Formula; Space group; System; Method; Remark; Result
AgGaS2; Pna21; Sb_S defect (site 2 of 2), 1 in 16; r²SCAN+D4; -; "total magnetization of the cell 1 μ_B; maximum spin magnetic moment on a single atom 0.255 μ_B"
Ca2CrTaO6; C2/m; neutral V_Cr defect, 40-atom cell; HSE06 hybrid DFT; not the ground state; "total magnetization of the cell 6 μ_B; maximum spin magnetic moment on a single atom 1.833 μ_B"
Na3Ca3AlSb4; P63mc; neutral Na vacancy, 44-atom cell; GGA-PBEsol; doubtful; "total magnetization of the cell 0.455 μ_B; maximum spin magnetic moment on a single atom 0.021 μ_B"
BaCuCrTe3; P21/m; neutral Ba vacancy, 24-atom cell; BEEF-vdW; doubtful: the moment doesn't fit the electron count, so bands are partly filled on this k-mesh; "total magnetization of the cell 10.99 μ_B; maximum spin magnetic moment on a single atom 3.176 μ_B"
SrPuO4; R-3m; Ta_Pu defect, 25% Ta; r2SCAN meta-GGA; -; "total magnetization of the cell 5 μ_B; maximum spin magnetic moment on a single atom 1.948 μ_B"
Ti3InN; R-3m; S_N defect, 1 in 7; GGA-PBEsol; doubtful: the moment doesn't fit the electron count, so bands are partly filled on this k-mesh; "total magnetization of the cell 2.378 μ_B; maximum spin magnetic moment on a single atom 0.091 μ_B"
Cu3TaS3Te; R3m; Co_Cu defect, 1 in 12; r2SCAN meta-GGA; -; "total magnetization of the cell 2 μ_B; maximum spin magnetic moment on a single atom 1.840 μ_B"
SnSi5C6; Pmm2; neutral V_C defect (site 1 of 4), 72-atom cell; GGA-PBEsol; doubtful; "total magnetization of the cell 0.166 μ_B; maximum spin magnetic moment on a single atom 0.008 μ_B"
Cd5ZnSTe5; P3m1; Cu_Cd defect (site 4 of 5), 1 in 15; GGA-PBEsol; doubtful; "total magnetization of the cell 0.065 μ_B; maximum spin magnetic moment on a single atom 0.021 μ_B"
KCeSiS4; P21; P_S defect (site 2 of 4), 12.5% P; PBEsol+SOC; doubtful: the moment doesn't fit the electron count, so bands are partly filled on this k-mesh; "total magnetization of the cell 0.857 μ_B; maximum spin magnetic moment on a single atom 0.483 μ_B; magnitude of the largest atomic orbital magnetic moment 0.542 μ_B"
Sr3Ga3Si2SbO14; P321; Cd_Ga defect, 11.1% Cd; N12; -; "total magnetization of the cell 1 μ_B; maximum spin magnetic moment on a single atom 0.201 μ_B"
Y2Mn3FeSi4; P-4m2; Co_Fe defect, 1 in 4; N12; doubtful; total magnetization of the cell 25.56 μ_B
SnSb2Te4; R-3m; Ti_Sb defect, 1 in 8; MVS; -; "total magnetization of the cell 1 μ_B; maximum spin magnetic moment on a single atom 0.992 μ_B"
Mn2FeGe3; Cmmm; neutral V_Ge defect (site 1 of 2), 36-atom cell; GGA-PBEsol; doubtful; total magnetization of the cell 34.22 μ_B
FrCuCl3; C2/c; Br_Cl defect (5-fold site), 1 in 18; GGA-PBEsol; -; "total magnetization of the cell 6 μ_B; maximum spin magnetic moment on a single atom 0.510 μ_B"
Sr3Fe3Si2NbO14; P321; In_Si defect, 1 in 6; r²SCAN+rVV10; not the ground state; "total magnetization of the cell 44 μ_B; maximum spin magnetic moment on a single atom 3.840 μ_B"
Mg3Cd2Zn3O8; Cm; neutral V_Mg defect (site 1 of 3), 32-atom cell; r2SCAN meta-GGA; -; "total magnetization of the cell 2 μ_B; maximum spin magnetic moment on a single atom 0.465 μ_B"
cotunnite HfO2; Pnma; Mn substituting for Hf, 1 in 8; r²SCAN-L; -; "total magnetization of the cell 3 μ_B; maximum spin magnetic moment on a single atom 2.784 μ_B"
H2CuSe2O6; P21/c; Li substituting for Cu, 1 in 4; r2SCAN meta-GGA; not the ground state; "total magnetization of the cell 2 μ_B; maximum spin magnetic moment on a single atom 0.638 μ_B"
MgAl2O4; Cmcm; Zn_Al defect, 1 in 20; r2SCAN meta-GGA; -; "total magnetization of the cell 1 μ_B; maximum spin magnetic moment on a single atom 0.293 μ_B"
Ba2Nb2O7; P21; Sc_Ba defect (12-fold site), 1 in 8; r2SCAN meta-GGA; doubtful; "total magnetization of the cell 0.333 μ_B; maximum spin magnetic moment on a single atom 0.052 μ_B"
W3MoS2Se4Te2; P3m1; As_Se defect (site 3 of 4), 1 in 12; HSE06+D3(BJ); doubtful; "total magnetization of the cell 0.500 μ_B; maximum spin magnetic moment on a single atom 0.107 μ_B"
Mg2MnO3; Immm; Au substituting for Mn, 1 in 6; GGA-PBEsol; doubtful: it relaxed to a cell whose proportions differ from the given one's by over 8%; "total magnetization of the cell 4 μ_B; maximum spin magnetic moment on a single atom 4.172 μ_B"
GaAl3PAs3; P3m1; neutral As vacancy (next to 3 Al and 1 Ga), 32-atom cell; PBEsol+D3; doubtful: the moment doesn't fit the electron count, so bands are partly filled on this k-mesh; "total magnetization of the cell 0.665 μ_B; maximum spin magnetic moment on a single atom 0.050 μ_B"
Ca2MnSbO6; P21/m; Co_Mn defect, 1 in 4; r²SCAN-L; not the ground state; "total magnetization of the cell 14 μ_B; maximum spin magnetic moment on a single atom 3.476 μ_B"
stibnite (Sb2S3); -; Hg_Sb defect (3-fold site), 1 in 16; r²SCAN+D3(BJ); doubtful: the moment doesn't fit the electron count, so bands are partly filled on this k-mesh; "total magnetization of the cell 0.805 μ_B; maximum spin magnetic moment on a single atom 0.104 μ_B"
Cu2HgSnS4; I-42m; vanadium substituting for Sn, 1 in 4; GGA-PBEsol; doubtful: the moment doesn't fit the electron count, so bands are partly filled on this k-mesh; "total magnetization of the cell 0.771 μ_B; maximum spin magnetic moment on a single atom 0.834 μ_B"
NaCa2AgBr6; R3; Lu_Ca defect (site 1 of 2), 1 in 6; GGA-PBEsol; doubtful: the moment doesn't fit the electron count, so bands are partly filled on this k-mesh; "total magnetization of the cell 0.778 μ_B; maximum spin magnetic moment on a single atom 0.167 μ_B"
CuZrBr6; C2; neutral V_Zr defect, 32-atom cell; DFT-LDA; doubtful: the moment doesn't fit the electron count, so bands are partly filled on this k-mesh; "total magnetization of the cell 1.845 μ_B; maximum spin magnetic moment on a single atom 0.323 μ_B"
CrSn4Se8; R-3m; neutral V_Se defect (3-fold site), 26-atom cell; HSE12s; -; "total magnetization of the cell 4.306 μ_B; maximum spin magnetic moment on a single atom 3.038 μ_B"
Cs4FeO3; P-1; Au substituting for Fe, 1 in 4; GGA-PBEsol; -; "total magnetization of the cell 11 μ_B; maximum spin magnetic moment on a single atom 3.001 μ_B"
Tl2InBiBr6; R3; Cd_Tl defect (site 2 of 2), 1 in 8; vdW-DF-C09; -; "total magnetization of the cell 1 μ_B; maximum spin magnetic moment on a single atom 0.487 μ_B"